According to DFT-r2SCAN, HfNi4Zn in F-43m has a D(E_F) with spin-orbit interaction of 0.69 per eV per atom and a cohesive energy with SOC of 4.69 eV/atom.
At the DFT-r2SCAN level, Zr4BiAsP2 in P-6m2 shows a D(E_F) with spin-orbit interaction of 0.24 per eV per atom.
At the DFT-r2SCAN level, Ag2Au3Sb in Cmmm shows a D(E_F) with spin-orbit interaction of 0.28 per eV per atom.
At the DFT-r2SCAN level, Ta3Mo in Immm shows a D(E_F) with spin-orbit interaction of 0.89 per eV per atom.
At the DFT-r2SCAN level, Ca4Ir7As6 in Im-3m shows a D(E_F) with spin-orbit interaction of 0.44 per eV per atom.
According to DFT-r2SCAN, Pt6InSn in P4/mmm has a D(E_F) with spin-orbit interaction of 0.45 per eV per atom.
According to DFT-r2SCAN, Y3IrAl3GeSi in P-6 has a D(E_F) with spin-orbit interaction of 0.25 per eV per atom.
According to DFT-r2SCAN, Zr2Nb2Pt in I4/mmm has a D(E_F) with spin-orbit interaction of 0.89 per eV per atom and a cohesive energy with SOC of 6.28 eV/atom.
According to r2SCAN+rVV10, Ba2AuI in R3m has a D(E_F) with spin-orbit interaction of 0.13 per eV per atom.
According to DFT-r2SCAN, K6Na15Tl18H in Pm-3 has a D(E_F) with spin-orbit interaction of 0.06 per eV per atom.
According to DFT-r2SCAN, VCo5Pt6 in Immm has a D(E_F) with spin-orbit interaction of 0.48 per eV per atom and a cohesive energy with SOC of 5.13 eV/atom.
According to DFT-r2SCAN, Hf10Si7 in P-31m has a D(E_F) with spin-orbit interaction of 0.42 per eV per atom and a cohesive energy with SOC of 6.22 eV/atom.
At the r2SCAN+rVV10 level, Y5Bi3 in P6_3/mcm shows a D(E_F) with spin-orbit interaction of 0.62 per eV per atom.
According to DFT-r2SCAN, BaPt2Ga2 in P21/c has a D(E_F) with spin-orbit interaction of 0.37 per eV per atom.
According to DFT-r2SCAN, CaIrPdSi2 in I-4m2 has a D(E_F) with spin-orbit interaction of 0.51 per eV per atom.
At the r2SCAN+rVV10 level, gold monoselenide in I4/m shows a D(E_F) with spin-orbit interaction of 0.26 per eV per atom.